Computed values

compound & case & functional & remark & transition-state level on the energy profile, with the gas-phase reactant as zero [eV] \\
\hline
SiH(CH$_{3}$)$_{3}$* dissociation to Si(CH$_{3}$)$_{3}$* + H* on F/Mo(110) with 10.7 F atoms/nm² & simulation cell of 1.12 nm² in the surface plane & rev-vdW-DF2 & this method missed its lab check on clean surfaces' barriers; the layer has a lower arrangement that the search missed; the layer rearranges into a higher form than its reference, and a lower one may exist; any barrier to entering the layer is left out & -0.93 \\
Ir(acac)3* → Ir(CH$_{3}$C(O)CC(CH$_{3}$)O)(acac)2* + H* step on iridium (111) bearing 3.1 adsorbed C$_{2}$H$_{5}$ per nm² & 1.61 nm² cell, acac: acetylacetonate & r²SCAN+rVV10//rev-vdW-DF2 & the same calculation in rev-vdW-DF2 missed its lab check on clean surfaces' barriers; the barrier may be too high, as the path starts above the reactants' lowest state; any barrier to entering the layer is left out & -1.45 \\
reaction Ru(dmbd)(CO)3* → Ru(CH3C(CH2)C(CH2)CH2)(CO)3* + H* on Ru(10-15) precovered with 1.2 dmbd per nm² & 1.69 nm² cell, dmbd: 2,3-dimethylbutadiene & r²SCAN+rVV10//rev-vdW-DF2 & the same calculation in rev-vdW-DF2 missed its lab check on clean surfaces' barriers & -4.12 \\
reaction Rh(CH2CHCHCH2)(Cp)* → Rh(Cp)* + CH2CHCHCH2* on Rh(111) precovered with 5.7 NH per nm² & simulation cell of 1.57 nm² in the surface plane & rev-vdW-DF2 & this method missed its lab check on clean surfaces' barriers; the barrier may be too high, as the path starts above the reactants' lowest state; the saddle has no imaginary mode on a rigid slab; DFT didn't follow the whole path & -0.10 \\